Calculated properties

Calculations on FeIr3 [Pm-3m] with revPBE (remark: not the ground state; doubtful) yield an average band velocity magnitude at EF of 3.091 10⁵ m/s.

Calculations on FePSe3 [R-3] (-2.4% biaxial strain in the (0001) plane) with r2SCAN+rVV10 (remark: doubtful) yield a calculated Eg (direct) of 0.501 eV. Measurements on unstrained FePSe3 (rhombohedral, R-3) find an optical gap of 1.3 eV.

With LDA, we obtain for Cd6S7Zn [I-4m2] ((110) in-plane biaxial strain of -1%) a reciprocal of the direction-averaged inverse hole effective mass of 0.267 m0, a strain energy of 0.958 meV atom⁻¹ and a ⟨σ∥⟩ (tension positive) of -0.585 GPa.

With LDA, we obtain for O8SiZr3 [Amm2] an average volume per atom of 10.4 Å³ per atom.

With PBEsol+U, we obtain for chalcopyrite ZnSiAs2 [I-42d] an average volume per atom of 21.1 Å³ per atom.

Calculations on lithium niobate [P4mm] (+2.25% shear deformation between [001] and [110]) with MACE-MPA-0 (machine-learned potential) yield a strain energy of 0.409 meV atom⁻¹ and a τ of 0.444 GPa.

With PBEsol, we obtain for ZrTi7Si8 [Pmmm] (+2% uniaxial strain along [100]) a lattice parameter a of 4.242 Å, a b lattice parameter of 7.275 Å, a lattice constant c of 7.602 Å, a volumetric mass density of 4.608 g/cm3, an average nearest-neighbour interatomic distance of 2.602 Å and a min. Si–1NN distance of 2.566 Å.

Calculations on O6Sr2TiZr [Fm-3m] with PBE yield a calculated energy gap of 2.49 eV.

With PBEsol, we obtain for GdPtHgMg [F-43m] a N(E) within ~0.2 eV of EF of 0.612 states/eV per atom, an average band velocity magnitude at EF of 6.622 10⁵ m/s, a spin polarization near EF of -5.28 % and a largest local spin magnetic moment μ_spin of 6.983 μB.

With PBE, we obtain for HfIn3N4 [Pm-3m] (fixed HfTi3N4 cell) a calculated energy gap of 0.00 eV.

With PBE, we obtain for HZO [Pmmn] (+0.8% uniaxial strain parallel to [001]) a strain energy of 0.441 meV atom⁻¹ and a uniaxial stress (+ tensile, − compressive) of 1.932 GPa.

With WC, we obtain for BrKNi2P [I4mm] a N(E) within ~0.2 eV of EF of 0.703 states/eV per atom.

With PBEsol, we obtain for SnGe2Te3 [P-3m1] (+2% biaxial strain in the (0001) plane) a strain energy of 5.755 meV atom⁻¹ and a ⟨σ∥⟩ (tension positive) of 1.710 GPa.

Calculations on MoS2Se2W [Pm] ((001) in-plane biaxial strain of +2%) with GFN1-xTB (tight binding) yield a reciprocal of the direction-averaged inverse hole effective mass of 0.623 m0, a strain energy of 8.516 meV atom⁻¹ and a ⟨σ∥⟩ (tension positive) of 3.614 GPa.

With PBEsol, we obtain for IrCo4Al7 [Pmmm] a N(E) within ~0.4 eV of EF of 0.633 states/eV per atom.

Calculations on a sheet of CdPbO2 (+1% biaxial strain in its plane) with PBEsol yield an electron effective mass of 0.65 m0.